hybrid DFT (HSE06) run on •N≡Si2Ga dangling bond with an added H, near the interface of Si₃N₄ on polar-face GaN, Ga-face (0001) GaN/a-Si₃N₄ interface 1, 1.1 Å into the Si₃N₄ (remark: one site in one model; a lower structure may be missing; not checked against measurements) finished: Eb (>0 bound) vs. interstitial H at 1.8 Å in a-Si₃N₄, EF at mid-gap of GaN = 0.01 eV, H binding energy (positive if bound) relative to interstitial H 1.8 Å into amorphous Si₃N₄, Fermi level at the CBM of GaN = 0.01 eV